Relaxed structures from a DFT study of Al on Si's site near the interface of Si3N4 on the polar faces of Al0.25Ga0.75N

They can include metastable forms and reference structures, such as a clean host or a free molecule. Learned potentials proposed many of the starting structures, and made any amorphous part.

A periodic cell (Al41Ga110H42N292Si99, charge -1), relaxed in HSE06:
584
Lattice="11.0371 11.4701 0 -11.9201 11.4701 0 -0.3003 -0.2072 23.7841" pbc="T T T"
H -4.193 10.321 0.023
H 7.299 10.331 0.022
N 0.033 6.63 0.53
N -1.721 12.671 0.474
N 9.747 12.674 0.479
N -0.403 18.103 0.534
N -2.317 4.42 0.686
N -2.745 15.881 0.678
N 2.121 8.895 0.847
N -0.918 9.679 0.83
N -7.171 11.073 0.772
N 4.303 11.073 0.768
N -4.924 13.452 0.812
N 6.546 13.456 0.812
N -8.072 14.178 0.832
N 3.385 14.184 0.833
N 0.308 14.993 0.836
N -5.829 16.495 0.763
N 5.633 16.507 0.768
N -1.36 21.153 0.835
N 0.745 3.497 0.94
N -3.179 7.377 0.923
N -6.24 8.045 0.924
N 5.243 8.038 0.917
N -3.617 18.843 0.92
N 1.678 20.371 0.854
N 3.098 5.794 0.998
N -4.01 10.423 1.009
N 7.47 10.423 1.011
N -10.29 11.885 0.989
N 1.194 11.883 0.963
N 2.653 17.278 0.971
Ga -3.175 13.969 1.244
Ga 8.31 13.974 1.226
Ga -1.336 7.846 1.327
Al -2.228 10.967 1.317
Al 9.251 10.982 1.32
Ga -1.783 19.331 1.333
Al 0.4 1.688 1.379
Ga -0.519 4.854 1.395
Ga -3.65 5.576 1.443
Ga 1.777 7.038 1.367
Al 0.836 10.184 1.423
Ga -5.385 11.746 1.425
Ga 6.096 11.749 1.421
Ga -8.559 12.37 1.434
Ga 2.922 12.361 1.435
Al -0.037 13.147 1.355
Ga -6.239 14.66 1.397
Ga 5.244 14.668 1.395
Ga -0.969 16.345 1.393
Ga -4.09 17.043 1.44
Ga 1.342 18.524 1.377
Al 0.393 21.66 1.436
Ga 2.551 4.072 1.452
Al 4.762 6.261 1.458
Ga -4.493 8.634 1.546
Ga 6.985 8.633 1.543
Ga -7.581 9.334 1.501
Ga 3.897 9.324 1.493
Ga 2.135 15.564 1.458
Al 4.317 17.743 1.461
N -2.252 10.938 3.237
N 9.222 10.935 3.241
N 0.35 1.739 3.305
N -0.526 4.853 3.324
N -1.38 7.842 3.294
N 0.859 10.075 3.332
N -0.085 13.227 3.273
N -3.126 13.986 3.256
N 8.347 13.986 3.255
N -0.957 16.317 3.308
N -1.821 19.31 3.296
N 0.416 21.538 3.342
N 2.579 4.048 3.418
N -3.661 5.55 3.371
N 4.831 6.329 3.38
N 1.727 7.112 3.374
N -7.584 9.321 3.427
N 3.896 9.32 3.42
N -5.394 11.675 3.375
N 6.082 11.674 3.372
N -8.425 12.423 3.388
N 3.051 12.424 3.383
N -6.256 14.791 3.361
N 5.215 14.794 3.358
N 2.131 15.523 3.407
N -4.094 17.017 3.366
N 4.38 17.801 3.382
N 1.288 18.581 3.376
N -4.533 8.615 3.456
N 6.946 8.613 3.453
Ga -2.28 4.287 3.949
Al 3.039 5.823 3.905
Ga -0.935 9.644 3.928
Ga -10.234 11.913 3.918
Ga 1.244 11.915 3.912
Ga -1.823 12.712 3.941
Ga 9.648 12.711 3.948
Ga -4.923 13.484 3.925
Ga 6.557 13.485 3.92
Ga -2.718 15.757 3.949
Al 2.597 17.298 3.92
Ga -1.378 21.118 3.934
Ga 0.799 3.519 3.951
Ga -0.038 6.606 3.993
Ga -3.149 7.341 3.976
Al -6.265 8.08 4.017
Al 5.214 8.077 4.013
Al 2.136 8.849 3.995
Ga -4.026 10.435 3.969
Ga 7.451 10.435 3.968
Ga -7.136 11.145 4.037
Ga 4.343 11.141 4.033
Ga -8.018 14.225 3.989
Ga 3.461 14.224 3.987
Ga 0.359 14.99 3.964
Al -5.832 16.524 3.975
Al 5.643 16.527 3.976
Ga -0.478 18.078 3.993
Ga -3.593 18.811 3.976
Al 1.696 20.322 4.002
N 2.999 5.843 5.845
N 2.555 17.311 5.85
N -1.387 1.224 5.904
N 0.772 3.542 5.92
N -2.232 4.298 5.905
N -0.033 6.559 5.947
N -3.145 7.359 5.915
N -6.287 8.128 5.897
N 5.192 8.128 5.894
N -9.315 8.848 5.904
N 2.164 8.852 5.899
N -0.944 9.65 5.882
N -4.056 10.454 5.923
N 7.42 10.453 5.923
N -10.224 11.926 5.898
N 1.252 11.93 5.89
N -1.823 12.696 5.895
N -4.931 13.427 5.901
N 6.543 13.427 5.899
N -8.023 14.217 5.935
N 3.451 14.219 5.931
N 0.331 15.013 5.92
N -2.668 15.769 5.901
N -5.812 16.511 5.862
N 5.663 16.512 5.863
N -0.475 18.027 5.944
N -3.586 18.829 5.914
N -1.387 21.119 5.887
N -7.109 11.127 5.99
N 4.367 11.128 5.986
Ga -2.721 2.498 6.512
Ga 2.567 4.05 6.512
Al -0.497 4.799 6.518
Ga -3.606 5.556 6.496
Ga -6.707 6.318 6.514
Ga 4.771 6.318 6.51
Al 1.722 7.091 6.486
Ga -1.366 7.872 6.532
Ga -4.503 8.643 6.504
Ga 6.974 8.643 6.503
Al -7.584 9.363 6.524
Al 3.893 9.363 6.521
Ga -10.648 10.145 6.548
Ga 0.831 10.144 6.543
Ga -2.268 10.915 6.542
Ga 9.208 10.915 6.545
Al -5.372 11.682 6.531
Al 6.105 11.683 6.529
Ga -3.159 13.967 6.511
Ga -6.252 14.726 6.531
Ga 5.226 14.726 6.53
Ga 2.126 15.52 6.52
Al -0.939 16.27 6.523
Ga -4.048 17.027 6.497
Al 1.279 18.562 6.491
Ga -1.809 19.342 6.534
Ga 0.384 1.737 6.551
Ga -8.468 12.433 6.564
Ga 3.01 12.432 6.561
Ga -0.057 13.206 6.554
N -0.489 4.789 8.418
N -3.654 5.552 8.434
N 1.726 7.094 8.379
N -4.534 8.625 8.45
N 6.945 8.625 8.449
N -7.557 9.327 8.415
N 3.922 9.327 8.412
N -5.383 11.685 8.436
N 6.094 11.685 8.435
N -0.929 16.258 8.419
N -4.093 17.022 8.433
N 1.284 18.563 8.382
N 0.416 1.698 8.527
N -2.724 2.501 8.456
N 2.611 4.006 8.479
N -6.654 6.313 8.475
N 4.826 6.313 8.473
N -1.374 7.91 8.475
N -10.634 10.187 8.522
N 0.845 10.189 8.518
N -2.268 10.913 8.495
N 9.21 10.911 8.498
N -8.497 12.469 8.527
N 2.981 12.469 8.524
N -0.025 13.169 8.526
N -3.163 13.971 8.454
N -6.288 14.753 8.491
N 5.188 14.752 8.491
N 2.169 15.476 8.482
N -1.816 19.378 8.476
Ga -2.28 4.309 9.026
Al -5.373 5.031 9.05
Ga -0.039 6.6 9.021
Ga -3.166 7.358 9.014
Al -6.257 8.087 9.028
Al 5.222 8.087 9.025
Ga -2.722 15.779 9.027
Al -5.814 16.501 9.049
Ga -0.481 18.071 9.024
Ga -3.608 18.828 9.015
Ga -1.391 1.234 9.105
Ga 0.843 3.514 9.125
Ga 3.021 5.812 9.086
Ga -9.325 8.855 9.108
Ga 2.153 8.854 9.105
Ga -4.052 10.407 9.084
Ga 7.425 10.407 9.084
Ga -7.168 11.132 9.063
Ga 4.31 11.132 9.062
Ga -1.833 12.704 9.107
Ga -4.94 13.468 9.09
Ga 6.538 13.468 9.09
Al -8.024 14.227 9.099
Al 3.455 14.226 9.101
Ga 0.401 14.984 9.129
Ga 2.579 17.283 9.089
Ga -0.92 9.691 9.189
Al -10.204 11.922 9.164
Al 1.275 11.921 9.164
Ga -1.362 21.162 9.19
N -5.351 4.998 10.944
N -0.018 6.64 10.946
N -3.137 7.379 10.923
N -6.268 8.082 10.916
N 5.211 8.083 10.914
N -5.792 16.469 10.943
N -0.46 18.109 10.948
N -3.578 18.849 10.923
N -1.411 1.293 11.05
N -2.283 4.312 10.95
N 2.964 5.841 11.034
N -4.049 10.409 11.048
N 7.43 10.41 11.049
N -7.213 11.044 11.004
N 4.266 11.045 11.004
N -8.018 14.234 11
N 3.46 14.233 11.001
N -2.725 15.782 10.951
N 2.522 17.31 11.037
N 0.82 3.495 11.124
N -9.301 8.804 11.076
N 2.177 8.805 11.074
N -10.235 11.919 11.086
N 1.244 11.919 11.085
N -1.853 12.764 11.05
N -4.882 13.449 11.061
N 6.596 13.449 11.062
N 0.378 14.965 11.126
N -0.922 9.752 11.209
N -1.364 21.222 11.21
Ga -0.51 4.863 11.523
Ga -0.952 16.333 11.525
Al 0.353 1.707 11.642
Al -2.692 2.578 11.574
Ga -3.617 5.617 11.58
Ga -6.697 6.269 11.557
Ga 4.782 6.27 11.555
Ga -1.381 7.896 11.601
Ga -4.496 8.592 11.563
Ga 6.983 8.594 11.562
Al -7.553 9.262 11.6
Al 3.926 9.262 11.598
Ga -5.456 11.637 11.592
Ga 6.023 11.637 11.593
Al -0.088 13.176 11.643
Al -3.134 14.048 11.575
Ga -6.252 14.697 11.627
Ga 5.227 14.697 11.627
Ga -4.06 17.088 11.581
Ga -1.823 19.367 11.601
Al 1.668 7.071 11.673
Ga -8.447 12.434 11.701
Ga 3.032 12.433 11.703
Al 1.227 18.54 11.674
Ga 2.604 4.057 11.78
Ga -2.348 11.025 11.753
Ga 9.131 11.027 11.754
Ga 2.163 15.526 11.781
Ga -10.537 10.116 11.866
Ga 0.942 10.115 11.863
H 0.237 1.507 13.22
H -0.203 12.976 13.221
H -8.222 12.587 13.282
H 3.255 12.586 13.284
N -2.533 2.945 13.379
N -0.682 5.198 13.45
N -4.504 8.272 13.448
N 6.978 8.276 13.448
N -5.823 11.498 13.425
N 5.658 11.501 13.427
N -2.976 14.416 13.381
N -3.402 5.764 13.494
N -6.471 6.101 13.454
N 5.011 6.105 13.452
N 1.387 7.158 13.544
N -1.493 7.81 13.493
N 4.055 8.688 13.549
N -1.124 16.668 13.452
N -3.843 17.237 13.495
N 0.946 18.625 13.546
N -1.933 19.281 13.493
N -7.425 8.686 13.552
N 2.949 4.283 13.655
N -6.348 14.61 13.729
N 5.131 14.61 13.733
N 2.508 15.748 13.657
N -9.909 9.83 13.813
N 1.571 9.833 13.81
N -2.898 11.475 13.805
N 8.582 11.476 13.807
H -0.018 4.534 13.875
Si -2.324 4.564 13.927
H -7.219 9.618 13.944
H 4.26 9.62 13.942
H -5.378 14.865 13.942
H 6.101 14.867 13.943
Si -2.767 16.035 13.928
H -0.46 16.004 13.876
Si -3.088 7.407 14.006
Si -5.994 7.612 14.04
Si 5.487 7.615 14.039
Si -3.528 18.88 14.007
Si -0.219 6.839 14.114
Si -0.66 18.31 14.113
Si -7.371 16.124 14.213
Si 4.107 16.122 14.216
H 0.457 2.65 14.306
Si 2.38 8.348 14.311
H 0.011 14.12 14.305
Si 1.937 19.816 14.313
H -2.158 10.984 14.357
H 9.321 10.985 14.361
Si -4.522 11.197 14.488
Si 6.96 11.2 14.49
Si -6.306 12.827 14.458
Si 5.177 12.829 14.461
Si -3.075 13.197 14.564
Si 8.408 13.2 14.567
N 0.558 3.394 15.005
N 0.115 14.862 15.006
Si 2.176 3.912 15.124
Si -10.579 10.606 15.11
Si 0.899 10.607 15.107
N -4.652 12.863 15.148
Si 1.733 15.378 15.124
N 6.829 12.866 15.152
N -10.389 12.277 15.374
N 1.09 12.279 15.376
N -0.803 10.658 15.525
N -1.244 22.126 15.531
N -2.272 4.315 15.593
N -2.714 15.788 15.595
N 5.689 7.665 15.748
N -3.021 7.853 15.711
N -8.547 14.22 15.701
N 2.929 14.218 15.706
N -3.458 19.33 15.712
N -1.37 1.841 15.762
N -5.794 7.658 15.75
N -4.893 10.184 15.785
N 6.591 10.189 15.789
N -7.258 11.951 15.767
N 4.226 11.955 15.772
N -1.814 13.311 15.759
N -0.391 6.788 15.863
N -7.22 16.314 15.942
N 4.256 16.31 15.947
N -0.831 18.262 15.864
Si -0.856 3.462 16.025
N -8.675 8.046 16.002
N 2.809 8.055 16
Si -1.301 14.931 16.024
Si -0.09 0.812 16.139
Si -0.534 12.283 16.132
Si -8.894 12.66 16.14
Si 2.586 12.657 16.142
H -2.437 5.102 16.203
H -2.877 16.578 16.203
N 1.5 16.728 16.249
N 1.945 5.261 16.252
Si -4.448 8.594 16.288
Si 7.035 8.599 16.29
Si -1.678 7.58 16.746
Si -7.11 7.934 16.743
Si 4.373 7.939 16.742
N -10.195 10.022 16.745
N 1.281 10.024 16.742
Si -2.115 19.059 16.748
Si -6.211 10.875 16.778
Si 5.274 10.877 16.782
Si -7.385 14.824 16.838
Si 4.089 14.821 16.844
H -5.495 13.54 16.931
H 5.975 13.541 16.937
Si 0.488 5.753 17.009
Si 0.046 17.226 17.004
Si 3.439 5.403 17.055
Si -0.369 10.203 17.145
Si 2.992 16.87 17.054
Si -0.807 21.675 17.151
Si -8.971 9.164 17.445
Si 2.508 9.168 17.443
N -7.241 9.581 17.367
N 4.241 9.587 17.37
N -0.412 4.217 17.465
N -0.851 15.689 17.464
N -6.229 13.843 17.574
N 5.245 13.842 17.586
H -4.666 6.054 17.695
H -5.105 17.527 17.69
N -1.19 8.921 17.777
N -9.335 12.841 17.778
N 2.148 12.833 17.785
N -1.62 20.39 17.789
N -0.139 0.318 17.858
N -2.077 6.431 17.94
N 4.062 6.713 17.942
N -0.586 11.791 17.853
N -2.517 17.907 17.941
N 3.604 18.179 17.948
N -4.405 8.778 18.001
N 7.084 8.782 18.003
N -5.092 11.601 18.031
N 6.403 11.603 18.038
N 3.5 4.015 18.056
N 3.046 15.482 18.057
H -9.88 12.102 18.194
H 1.59 12.096 18.188
N 0.601 6.76 18.432
N 0.16 18.223 18.435
H 8.321 13.607 18.495
H -3.211 13.63 18.612
Si -3.988 17.47 18.647
Si -3.546 5.995 18.651
Si -4.124 10.372 18.729
Si 7.374 10.374 18.736
Si -9.231 14.206 18.799
Si 2.232 14.204 18.797
Si -1.419 3.895 18.913
Si -1.856 15.369 18.902
N -1.82 2.212 18.966
Si -6.046 12.766 19.015
Si 5.46 12.764 19.019
N -2.265 13.689 18.973
N -3.13 4.433 19.207
Si -0.906 6.515 19.229
N -9.367 8.845 19.182
N 2.111 8.857 19.174
N -3.558 15.91 19.198
Si -1.352 17.992 19.227
Si -1.095 0.7 19.287
N -2.51 10.683 19.34
Si -1.559 12.159 19.268
N 8.986 10.684 19.353
Si -1.383 9.301 19.476
Si -1.807 20.778 19.491
Si -4.975 8.127 19.564
Si 6.503 8.134 19.564
Si 4.271 6.287 19.667
Si 3.828 17.754 19.669
N 1.34 3.038 19.839
Si 1.601 7.276 19.787
N -6.932 11.382 19.811
N 4.54 11.411 19.812
N 0.863 14.506 19.828
Si 1.159 18.74 19.784
N -0.54 4.981 19.92
N -8.034 13.734 19.922
N -0.984 16.456 19.929
N 3.38 13.764 19.972
N -6.491 16.38 20.023
N 4.964 16.383 20.025
N 2.576 5.885 20.111
N -3.984 6.863 20.097
N -6.584 7.928 20.112
N 4.897 7.935 20.112
N 2.117 17.335 20.123
N -4.421 18.339 20.094
N -1.593 7.781 20.158
N -4.832 9.751 20.17
N 6.643 9.759 20.169
N -5.497 13.959 20.224
N 5.953 13.967 20.238
N -2.024 19.253 20.17
Si -4.385 4.076 20.306
N -9.757 11.783 20.341
Si -4.809 15.534 20.294
N -0.034 9.907 20.407
Si -9.749 10.065 20.423
Si 1.712 10.068 20.412
N 1.694 11.796 20.356
N -0.46 21.366 20.441
Si 1.133 4.663 20.493
Si 0.686 16.134 20.468
Si 4.78 9.742 20.648
Si -7.009 14.835 20.612
Si 4.446 14.844 20.618
Si -6.691 9.732 20.655
Si -8.128 12.192 20.657
Si 3.328 12.203 20.655
Si 1.171 1.599 20.931
H -0.392 10.716 20.928
Si 0.683 13.073 20.905
H -0.813 22.188 20.95
N -0.469 0.952 21.002
N -0.935 12.409 20.995
Si -2.783 7.366 21.322
H 0.137 8.25 21.326
Si -3.23 18.845 21.318
N 0.685 7.396 21.382
N 0.253 18.834 21.398
H -0.289 19.697 21.35
N -8.333 9.876 21.526
N 3.135 9.897 21.509
Si -4.211 10.081 21.769
Si 7.255 10.084 21.772
N -4.187 4.379 22.04
N -3.545 11.741 22.02
N 7.919 11.727 22.007
N -4.569 15.802 22.033
N 0.803 4.876 22.159
N -1.945 6.027 22.206
N -3.271 8.739 22.178
N 8.19 8.733 22.181
H 7.103 12.301 22.238
N 0.33 16.299 22.183
N -2.374 17.501 22.21
N -1.553 3.016 22.326
N -5.938 10.122 22.26
N 5.522 10.141 22.252
H -4.355 12.293 22.317
N -7.782 12.405 22.322
N 3.621 12.412 22.333
N -7.399 15.104 22.262
N 4.04 15.121 22.268
Si -1.711 1.285 22.354
N 1.765 2.245 22.383
H 5.46 6.136 22.395
H -6.108 6.159 22.41
Si -2.111 12.723 22.376
N 1.217 13.764 22.397
N -1.814 14.504 22.384
Si -0.161 6.229 22.472
Si -0.61 17.71 22.492
Si -2.566 4.395 22.683
Si -2.963 15.878 22.689
Si -7.41 10.82 22.804
Si 4.046 10.826 22.802
Si -6.159 16.215 22.79
Si 5.28 16.247 22.795
Al 0.336 3.315 22.896
Si -8.489 13.859 22.889
Si 2.971 13.882 22.897
Si -0.078 14.819 22.896
H 1.884 8.674 23.61
H -1.267 9.451 23.592
H 1.447 20.158 23.618
H -1.7 20.936 23.597
H -3.528 7.328 23.697
H -6.51 7.888 23.689
H 4.972 7.879 23.682
H -3.97 18.802 23.695
